DFT results

Task: estimate the r²SCAN+rVV10 result for SiMe3(NMe2) adsorbed on a free monolayer of WSe2 (coverage 0.66 per nm², intact).
Answer: shortest adsorbate-surface H(ads)···Se(surf) contact (non-bonded) 2.98 Å and largest change in Si-N bond length on adsorption 0.011 Å